Computed values

amorphous InGaO_x (In/Ga = 1/1), Ga atom (bonded to 4 O; 3.50 Å from the defect) at an O vacancy (charge +2; the missing O was bonded to 1 In and 2 Ga; nearest metals Ga at 1.9 Å, In at 2.5 Å, Ga at 2.7 Å, In at 3.4 Å and Ga at 3.5 Å) | DFT (r2SCAN) (remark: not checked against measurements; a learned potential made the glass; includes a lasting rearrangement of the glass; without the cell's charged background, about 0.2 eV higher per unit of positive charge; with the core hole its sign may differ) | initial-state Ga 1s core-level binding energy shift relative to the Ga average in the defect-free film: 0.06 eV | Ga 1s BE shift (initial state only, same atom, defective minus pristine): 0.00 eV
a-InGaZnO (In:Ga:Zn = 1:2:1), Ga atom (bonded to 4 O; 3.57 Å from the defect) at interstitial H (charge -1; as a hydroxyl; nearest metals Ga at 2.5 Å, Ga at 2.6 Å, Zn at 2.6 Å, In at 2.8 Å and Ga at 2.8 Å) | DFT (r2SCAN) (remark: not checked against measurements; a learned potential made the glass; it may ionize in a larger cell; metals trap two of the electrons, and in HSE06 such forms are almost never as stable as charge +1; without the cell's charged background, about 0.2 eV higher per unit of positive charge; with the core hole its sign may differ) | initial-state Ga 1s core-level binding energy shift relative to the Ga average in the defect-free film: -0.31 eV | Ga 1s BE shift (initial state only, same atom, defective minus pristine): -0.08 eV
amorphous InGaZnO4 of low density (5.53 g/cm³), Ga atom (bonded to 4 O; 3.27 Å from the defect) at interstitial H (charge +1; as a hydroxyl; nearest metals Ga at 2.4 Å, In at 2.7 Å, Ga at 2.8 Å, Zn at 2.9 Å and Ga at 2.9 Å) | DFT (r2SCAN) (remark: not checked against measurements; a learned potential made the glass; without the cell's charged background, about 0.2 eV higher per unit of positive charge; with the core hole its sign may differ) | initial-state Ga 1s core-level binding energy shift relative to the Ga average in the defect-free film: 0.08 eV | Ga 1s BE shift (initial state only, same atom, defective minus pristine): 0.10 eV
amorphous In-Ga-Zn oxide (In:Ga:Zn = 1:3:2), Ga atom (bonded to 4 O; 3.05 Å from the defect) at an O vacancy (charge 0; the missing O was bonded to 1 In, 1 Ga and 1 Zn; nearest metals Zn at 1.5 Å, Ga at 1.6 Å, In at 2.5 Å, Ga at 3.1 Å and Ga at 3.1 Å) | DFT (r2SCAN) (remark: not checked against measurements; a learned potential made the glass; with the core hole its sign may differ) | initial-state Ga 1s core-level binding energy shift relative to the Ga average in the defect-free film: -0.14 eV | Ga 1s BE shift (initial state only, same atom, defective minus pristine): -0.09 eV
a-InGaZnO (In:Ga:Zn = 2:2:1), Ga atom (bonded to 4 O; 3.28 Å from the defect) at interstitial H (charge -1; as H on metal; nearest metals In at 1.7 Å, Ga at 2.5 Å, Ga at 2.6 Å, Ga at 3.3 Å and Ga at 3.3 Å) | DFT (r2SCAN) (remark: not checked against measurements; a learned potential made the glass; the structure isn't a minimum in HSE06; usually not the lowest form at this charge; without the cell's charged background, about 0.2 eV higher per unit of positive charge; with the core hole its sign may differ) | initial-state Ga 1s core-level binding energy shift relative to the Ga average in the defect-free film: 0.41 eV | Ga 1s BE shift (initial state only, same atom, defective minus pristine): -0.05 eV
amorphous form of Ga2O3, Ga atom (bonded to 5 O; to 4 O without the defect; 2.72 Å from the defect) at interstitial H (charge -1; as a hydroxyl; nearest metals Ga at 2.4 Å, Ga at 2.6 Å, Ga at 2.7 Å, Ga at 2.8 Å and Ga at 2.9 Å) | DFT (r2SCAN) (remark: not checked against measurements; a learned potential made the glass; metals trap two of the electrons, and in HSE06 such forms are almost never as stable as charge +1; includes a lasting rearrangement of the glass; without the cell's charged background, about 0.2 eV higher per unit of positive charge; with the core hole its sign may differ) | initial-state Ga 1s core-level binding energy shift relative to the Ga average in the defect-free film: -0.07 eV | Ga 1s BE shift (initial state only, same atom, defective minus pristine): -0.28 eV
a-InGaZnO (In:Ga:Zn = 1:3:6), Ga atom (bonded to 4 O; 1.82 Å from the defect) at an O vacancy (charge +2; the missing O was bonded to 2 Ga and 1 Zn; nearest metals Ga at 1.8 Å, Zn at 2.0 Å, Ga at 2.7 Å, Zn at 3.0 Å and Zn at 3.5 Å) | DFT (r2SCAN) (remark: not checked against measurements; a learned potential made the glass; includes a lasting rearrangement of the glass; without the cell's charged background, about 0.2 eV higher per unit of positive charge; with the core hole its sign may differ) | initial-state Ga 1s core-level binding energy shift relative to the Ga average in the defect-free film: -0.10 eV | Ga 1s BE shift (initial state only, same atom, defective minus pristine): -0.01 eV
amorphous In-Ga-Zn oxide (In:Ga:Zn = 10:1:1), Ga atom (bonded to 5 O; 3.90 Å from the defect) at an O vacancy holding one H (charge -1; as H on metal; the missing O was bonded to 3 In; nearest metals Ga at 1.6 Å, In at 2.1 Å, In at 2.1 Å, In at 2.2 Å and In at 3.9 Å) | DFT (r2SCAN) (remark: not checked against measurements; a learned potential made the glass; it may ionize in a larger cell; metals trap two of the electrons, and in HSE06 such forms are almost never as stable as charge +1; without the cell's charged background, about 0.2 eV higher per unit of positive charge; with the core hole its sign may differ) | initial-state Ga 1s core-level binding energy shift relative to the Ga average in the defect-free film: 0.10 eV | Ga 1s BE shift (initial state only, same atom, defective minus pristine): 0.11 eV
a-InGaZnO (In:Ga:Zn = 1:4:1), Ga atom (bonded to 5 O; 3.36 Å from the defect) at an O vacancy holding one H (charge +1; as H on metal; the missing O was bonded to 1 In and 2 Ga; nearest metals Ga at 1.7 Å, Ga at 1.9 Å, In at 2.2 Å, Ga at 3.4 Å and In at 3.4 Å) | DFT (r2SCAN) (remark: not checked against measurements; a learned potential made the glass; without the cell's charged background, about 0.2 eV higher per unit of positive charge; with the core hole its sign may differ) | initial-state Ga 1s core-level binding energy shift relative to the Ga average in the defect-free film: 0.21 eV | Ga 1s BE shift (initial state only, same atom, defective minus pristine): 0.02 eV
amorphous GaZnO_x (Ga/Zn = 5/1), Ga atom (bonded to 4 O; to 5 O without the defect; 3.69 Å from the defect) at an O vacancy (charge +2; the missing O was bonded to 3 Ga and 1 Zn; nearest metals Ga at 1.9 Å, Zn at 2.4 Å, Ga at 2.4 Å, Ga at 2.5 Å and Ga at 3.2 Å) | DFT (r2SCAN) (remark: not checked against measurements; a learned potential made the glass; without the cell's charged background, about 0.2 eV higher per unit of positive charge; with the core hole its sign may differ) | initial-state Ga 1s core-level binding energy shift relative to the Ga average in the defect-free film: 0.20 eV | Ga 1s BE shift (initial state only, same atom, defective minus pristine): -0.08 eV
a-InGaZnO (In:Ga:Zn = 1:1:4), Ga atom (bonded to 4 O; 3.66 Å from the defect) at an O vacancy holding one H (charge +1; as H on metal; the missing O was bonded to 4 Zn; nearest metals Zn at 2.1 Å, Zn at 2.3 Å, Zn at 2.4 Å, Zn at 2.6 Å and Zn at 3.3 Å) | DFT (r2SCAN) (remark: not checked against measurements; a learned potential made the glass; includes a lasting rearrangement of the glass; without the cell's charged background, about 0.2 eV higher per unit of positive charge; with the core hole its sign may differ) | initial-state Ga 1s core-level binding energy shift relative to the Ga average in the defect-free film: -0.28 eV | Ga 1s BE shift (initial state only, same atom, defective minus pristine): 0.04 eV
amorphous In-Ga-Zn oxide (In:Ga:Zn = 3:1:2), Ga atom (bonded to 5 O; 2.43 Å from the defect) at an O vacancy holding two H (charge +2; as one H on metal and a hydroxyl; the missing O was bonded to 2 In and 1 Ga; nearest metals In at 2.1 Å, In at 2.4 Å, Ga at 2.4 Å, Ga at 3.2 Å and Zn at 3.5 Å) | DFT (r2SCAN) (remark: not checked against measurements; a learned potential made the glass; without the cell's charged background, about 0.2 eV higher per unit of positive charge; with the core hole its sign may differ) | initial-state Ga 1s core-level binding energy shift relative to the Ga average in the defect-free film: 0.15 eV | Ga 1s BE shift (initial state only, same atom, defective minus pristine): 0.29 eV